First-principles data

| Compound | Symmetry | Theory | Result |
|---|---|---|---|
| LuSI | Pmmn | r²SCAN+rVV10 | hole density-of-states effective mass 0.79 mₑ; hole effective density of states (Nv) at room temperature 1.8e+19 cm^-3; energy separation ΔE to the next valence band 0.15 eV |
| Hf2IrGe | P2_1/m | DFT-r2SCAN | Fermi-level density of states 0.66 per eV per atom |
| BaCaPd4 | F-43m | DFT-r2SCAN | optical absorption per unit volume of a small spherical particle in water between 400 and 700 nm 18 μm²/μm³; optical absorption per unit volume of a small spherical particle in water between 700 and 1350 nm 4.2 μm²/μm³ |
| MgZr2Ir5B2 | P4/mbm | DFT-r2SCAN | free-carrier plasma frequency 3.40 eV; RMS Fermi velocity 4.98 ×10⁵ m/s; bulk resistivity × electron mean free path 22.5 ×10⁻¹⁶ Ω m²; min. plasma freq. 0.92 eV; largest principal plasma frequency 5.74 eV; resistivity–mean free path product along the best axis 8.06 ×10⁻¹⁶ Ω m² |
| Na4MnO4 | P-1 | r²SCAN+U | hole effective density of states (Nv) at room temperature 1.4e+20 cm^-3; energy offset ΔE to the next same-spin valence band 0.02 eV; energy offset to the valence-band maximum of the other spin channel 1.78 eV |
| Ba2Au6GaSi2 | R-3m | DFT-r2SCAN | Ga quadrupolar coupling magnitude 31.6 MHz; highest Ga NQR frequency 15.8 MHz; V_zz at the Si nucleus 0.50 ×10²¹ V/m²; EFG asymmetry (Si) 0.00 |
| CrFe2Ni | I4/mmm | DFT-r2SCAN | optical absorption per unit volume of a small spherical particle in water between 400 and 700 nm 9.3 μm²/μm³; optical absorption per unit volume of a small spherical particle in water between 700 and 1350 nm 3.4 μm²/μm³ |
| Ba3Mn3N5 | P-1 | DFT-r2SCAN | m*_DOS (electrons) 3.6 mₑ; N_C (300 K) 1.7e+20 cm^-3; ΔE to next CB (same spin) 0.04 eV; hole effective mass 3.1 mₑ; hole density-of-states effective mass 5.3 mₑ; hole effective density of states (Nv) at room temperature 3e+20 cm^-3 |
| Ca6IrAu | P-31c | DFT-r2SCAN | free-carrier plasma frequency 2.10 eV; RMS Fermi velocity 2.98 ×10⁵ m/s; bulk resistivity × electron mean free path 35.9 ×10⁻¹⁶ Ω m²; min. plasma freq. 2.08 eV; largest principal plasma frequency 2.14 eV; resistivity–mean free path product along the best axis 32.3 ×10⁻¹⁶ Ω m² |
| Mg2NiSbO6 | P2_1/m | r²SCAN+U | calculated dE_g^dir/d ln V -2.41 eV; slope of ln(magnetic moment) vs. ln(volume) 1.71; K 160 GPa |
| Cu3Al2(SeO3)6 | P2_1/c | DFT-r2SCAN | electron effective mass along c 30 mₑ; electron effective mass along b 35 mₑ |
| Rb2(SH)I | P2_1/m | r²SCAN+rVV10 | mean net atomic charge of Rb from Bader analysis 0.82 e; mean net atomic charge of H from Bader analysis -0.11 e; mean net atomic charge of S from Bader analysis -0.72 e; mean net atomic charge of I from Bader analysis -0.81 e |
| LaCrC2 | Amm2 | DFT-r2SCAN | slope of ln(magnetic moment) vs. ln(volume) 1.22; K 125 GPa |
| EuIr4In2Ge4 | I-42m | DFT-r2SCAN | Ir–Ge nearest-neighbor distance 2.37 angstrom; Ir–In nearest-neighbor distance 2.76 angstrom; Eu–Ge nearest-neighbor distance 3.21 angstrom |
| RbBiHgF6 | P312 | r²SCAN + spin-orbit coupling | valence-band spin splitting Δ_v 23 meV; spin-splitting energy ΔE (CB) 180 meV |
| Pb2VBr6 | R-3 | r²SCAN+U+rVV10 | volume 31 A^3/atom |
| BiCd(BF4)F6 | P2_1/c | DFT-r2SCAN | mean net atomic charge of Bi from Bader analysis 3.03 e; mean net atomic charge of Cd from Bader analysis 1.64 e; mean net atomic charge of B from Bader analysis 2.53 e; mean net atomic charge of F from Bader analysis -0.72 e |
| calcium vanadate fluorapatite (Ca5V3O12F) | - | DFT-HSE06 | calculated energy band gap 5.5 eV |
| ZnInAlTe3Se | P1 | r²SCAN+rVV10 | effective mass m_n* for electrons 17° away from [1−1−1] 0.35 mₑ; effective mass m_n* for electrons 8° away from [101] 0.40 mₑ; effective mass m_n* for electrons 5° away from [11−1] 0.72 mₑ |
| C13H9ClCu2N4 | P-1 | r²SCAN+rVV10 | average Bader volume of Cu 16.8 Å^3; average Bader volume of C 10.1 Å^3; average Bader volume of N 12.4 Å^3; average Bader volume of H 6.4 Å^3; average Bader volume of Cl 31.7 Å^3 |
| Rb4Ca3H10 | I4/mmm | DFT-r2SCAN | mean net atomic charge of Rb from Bader analysis 0.79 e; mean net atomic charge of Ca from Bader analysis 1.50 e; mean net atomic charge of H from Bader analysis -0.77 e |
| Rb4U3SnO12 | Im-3m | DFT-r2SCAN | U–O nearest-neighbor distance 1.94 angstrom; Sn–O nearest-neighbor distance 2.42 angstrom; Rb–O nearest-neighbor distance 3.09 angstrom |
| TlLaS2 | R-3m | DFT-HSE06 | calculated smallest direct band-gap energy E_g,dir 3.20 eV; calculated band gap with SOC 2.57 eV; calculated E_g^dir (with SOC) 3.04 eV |
| antiperovskite Fe4N | - | DFT-r2SCAN | bare intraband plasma frequency ħω_p 3.23 eV; first (lowest) plasmon energy 12.68 eV; solar absorptance of an opaque sample 47 %; VLT (10 nm film) 28 %; average interband ε₂ between 800 and 2500 nm 31 |